Calculated properties

amorphous HfO2 on amorphous SiO2, Hf atom (bonded to 5 O at 1.96 to 2.31 Å and 1 Hf at 3.63 Å; 2.1 Å from the defect's centre; 0.9 Å into the amorphous HfO2 from the interface) at an O vacancy (charge 0; 2.7 Å into the amorphous HfO2 from the interface) in a stack by HSE06 ΔSCF (remark: atoms' shifts narrowly missed their lab check; one small model of the interface; the frozen core made Hf's shifts 21% too large in test molecules) -> defect-induced shift in the Hf 4f binding energy of the same atom -0.83 eV